Calculated properties

When MnFePt6 intermetallic in #123 is calculated with PET-OMat-S (machine-learned potential), the elastic modulus C44 is 102.0 GPa, the Poisson's ratio νH in the Hill approximation is 0.324, the isotropic aggregate VP is 4.098 km s⁻¹, the polycrystalline shear wave velocity is 2.091 km s⁻¹ and the θD from elastic constants is 282.7 K.